Simulation summary

- InAg7O4 in C2/m: DFT-PBEsol lattice constant a 7.271 Å, lattice constant b 6.254 Å, lattice constant c 9.604 Å, density 7.316 g/cm³, mean distance to the nearest neighbour 2.079 Å, β of the conventional cell 103.9 °
- C2 Si1 Zr1 in P63mc, hexagonal: DFT-PBEsol electron effective mass 0.47 electron masses
- C2 Si1 Ti1 in P63mc, hexagonal, (0001)-plane biaxial strain: -1%: DFT-PBEsol strain normal to the (0001) plane 1.019 %
- ordered Mg1.5Zn1.5As2 in P-42m, tetragonal: PET-OMat-S (machine-learned potential) volume 23 Å³ per atom
- Zn2HfGeO6 in R-3, on the lattice of Zn2HfSnO6: HSE06@PBE calculated band gap 4.1 eV
- rutile GeO2 in P42/mnm, tetragonal, +1.5% [110]/[001] shear strain: DFT-PBE hole mass (harmonic mean over directions) 1.349 m_e, energy relative to the unstrained cell 0.890 meV/atom, shear stress 1.944 GPa
- CuInSe2 in Amm2: DFT-PBE density 5.476 g/cm³, mean distance to the nearest neighbour 2.508 Å, lattice constant a 8.365 Å, lattice constant b 8.346 Å, lattice constant c 11.69 Å; vs expt.: CuInSe2 (chalcopyrite, I-42d): density 5.77 g/cm³
- C5 Si4 Ti1 in R3m, rhombohedral: DFT (LDA) elastic constant C13 84.63 GPa, elastic constant C33 488.7 GPa, elastic constant C44 34.41 GPa, Poisson's ratio (Hill average) 0.314
- Co6 Fe1 Mn1 in P4/mmm, tetragonal: DFT-PBE (remark: doubtful: it includes the strain energy of another functional's geometry) formation energy 0.1 eV per atom
- ordered GaTe0.5Se0.5 in P-3m1, trigonal, uniaxially strained by -1.5% along [1-100]: PBE+D3(BJ) lowest optical phonon at the zone centre (negative if imaginary) 19.12 cm⁻¹
- S1 Se1 Sn1 Zn1 in P3m1, trigonal: DFT (LDA) lowest optical phonon at the zone centre (negative if imaginary) 42.24 cm⁻¹
- Co1 Fe1 Rh1 Si1 in F-43m, cubic: MACE-MPA-0 (machine-learned potential) volume 12 Å³ per atom
- WMo2GeSi5 in Cm: DFT-PBEsol volume 14 Å³ per atom
- Nb1 Ni1 Ru1 Si2 in I-4m2, tetragonal, using the ZrRuNiSi2 cell parameters: SCAN density of states within about 0.2 eV of the Fermi level 0.521 states/eV per atom
- GeTiO3 in R-3: DFT-PBE (remark: doubtful: it includes the strain energy of another functional's geometry) formation energy -2.2 eV per atom
- Mg3SSe2 in Imm2: DFT-PBEsol (remark: doubtful) hole mass (harmonic mean over directions) 1.028 m_e
- ordered Nb0.5Ta0.5Ge in P4/mmm, tetragonal: PET-MAD-S 1.6 (machine-learned potential) (remark: without LO-TO splitting) highest zone-center phonon 262 cm⁻¹
- hexagonal Y2O2S in P-3m1, trigonal, (11-20)-plane biaxial strain: -1%: DFT-PBE lattice constant a 3.784 Å, lattice constant c 6.552 Å, density 4.898 g/cm³, mean distance to the nearest neighbour 2.379 Å, shortest distance from S to its first shell of neighbours 2.853 Å, longest distance from S to its first shell of neighbours 2.877 Å; vs expt.: unstrained Y2O2S (La2O3 type, P-3m1): a = 3.78, c = 6.56 Å; unstrained Y2O2S (hexagonal, P-3m1): density 4.89 g/cm³
- Co1 Rh1 in Pm-3m, cubic: DFT-PBEsol (remark: doubtful: it includes the strain energy of another functional's geometry) formation energy 0.2 eV per atom
- fluorite-type Al2Cu, under biaxial strain of +3% in the (001) plane, other dimensions fixed: PET-OMat-S (machine-learned potential) lowest optical phonon at the zone centre (negative if imaginary) 226.5 cm⁻¹
- Hf1 O6 Sn1 Zn2 in R3, rhombohedral, uniaxially strained by -1.5% along [0001]: SevenNet-l3i5 (machine-learned potential) volume 12 Å³ per atom
- trigonal Mg3As2: DFT-PBEsol density 3.521 g/cm³, mean distance to the nearest neighbour 2.665 Å, lattice constant a 4.262 Å, lattice constant c 6.680 Å, mean distance from the As site to its 7 nearest neighbours 2.753 Å; vs expt.: a = 4.264, c = 6.738 Å (La2O3 type); Mg3As2 (phase not stated): density 3.148 g/cm³ (298 K, cubic)
- As1 Bi1 Se1 Te2 in R3m, rhombohedral: PBE+D3(BJ) (remark: without LO-TO splitting) highest zone-center phonon 191 cm⁻¹
- Lu1 O6 Sc1 Y2 in P3m1, trigonal, P3m1 chemical order, 10% hetero-pairs: DFT-PBE formation energy -3.5 eV per atom
- Ca4AsNbS8 in C2/m: PET-MAD-S 1.6 (machine-learned potential) lowest optical phonon at the zone centre (negative if imaginary) -167.4 cm⁻¹
- Bi3 Sb1 in Cm, monoclinic, uniaxially strained by +0.75% along [100]: DFT-PBE volume 36 Å³ per atom
- ordered Cs0.5K0.5I in R-3m, rhombohedral, 2 GPa: DFT-PBEsol elastic constant C33 25.26 GPa, elastic constant C44 16.33 GPa, Poisson's ratio (Hill average) 0.360, longitudinal speed of sound in a polycrystal 2.643 km/s, transverse speed of sound in a polycrystal 1.235 km/s, elastic Debye temperature 118.1 K
- ordered GaP0.5Sb0.5 in R3m, rhombohedral: DFT-PBE (remark: without LO-TO splitting) highest zone-center phonon 328 cm⁻¹
- Co3 Ni2 Si10 in C2/m, monoclinic, uniaxially strained by -1% along [001]: DFT-PBEsol volume 13 Å³ per atom
- ordered Hf0.8Ti0.2C in Immm, orthorhombic: DFT-PBEsol volume 12 Å³ per atom
- CdGeSe2 in P-6m2: revTPSS (remark: doubtful) density of states within about 0.2 eV of the Fermi level 0.302 states/eV per atom
- La1 Li1 O6 Ti2 in I-42m, tetragonal: RPBE (remark: doubtful) hole mass (harmonic mean over directions) 2.257 m_e